r2SCAN gives Sc2Rh2In3 (space group C2/m) a volume of 19.8 Å³ per atom.